DFT results

Within HSE06, t-phase Hf0.5Zr0.5O2 (space group P42/nmc) with 3.12 cation% Y and 3.12 cation% Ta (0 GPa, Hf15Zr15YTaO64 quasirandom supercell, single configuration) (remark: the same calculation in r2SCAN+rVV10 missed its lab check; functionals disagree widely) is found to have a mean static dielectric constant at fixed strain of 71.3, a minimum principal value of the static relative permittivity tensor at fixed strain of 18.7, an intermediate principal static κ at fixed strain of 93.4 and a maximum principal static dielectric constant, strain-clamped of 101.9.
Within PBEsol, polar orthorhombic Hf0.5Zr0.5O2 (space group 29) with cation-site Ca at 3.12% and compensating O vacancies on 1.56% of the O sublattice ((111) film, -1% biaxial strain, one Zr16Hf15CaO63 SQS) (remark: not checked against measurements) is found to have a mean static dielectric constant at fixed strain of 23.7, a static dielectric constant normal to the film at fixed strain of 24.8, an average ion-clamped dielectric constant ε∞ of 5.26, a static dielectric constant along the long a axis at fixed strain of 20.7, an ε22(0), electronic plus ionic, at fixed strain of 25.3 and an ε33^S (static, polar axis c) of 25.2.